DFT results

Within HSE06 on r2SCAN geometries, an O atom (bonded to 1 In and 2 Ga; 2.92 Å from the defect) at an O vacancy (charge 0; the missing O was bonded to 2 In and 2 Ga; nearest metals Ga at 1.6 Å, Ga at 1.7 Å, In at 2.6 Å, In at 2.8 Å and Ga at 3.4 Å) in a-InGaO (In:Ga = 2:1) (remark: such values missed their lab check; a learned potential made the glass; includes a lasting rearrangement of the glass; the sign means little, as η is near 1) is found to have a NQCC C_Q for ¹⁷O of 2.43 MHz.